First-principles data

When the (11-20) facet of hexagonal close-packed Ni (7.3 Å thin film) is calculated with DFT (LDA), the net magnetic moment μ is 0.66 μB/atom.
When tetragonal MnFeCoPt (space group P4mm, no. 99) is calculated with DFT-PBEsol, the C13 is 172.3 GPa, the C33 is 264.4 GPa, the C44 is 143.3 GPa, the largest single-site spin moment (m_max) is 2.867 μB and the ν_VRH is 0.285.
When a lead substitutional on arsenic in monoclinic La4BiAs2 (space group P21/m, no. 11) (1 out of 8) is calculated with SevenNet-0 (machine-learned potential), the substitutional energy is 2.33 eV.
We ran DFT-HSE06 on a neutral platinum-on-yttrium antisite defect in tetragonal CaYPt2 (space group P4/mmm, no. 123) (32-atom simulation cell) and found that its mean density of states in a window of roughly ±0.4 eV centred on EF is 0.315 states/eV per atom.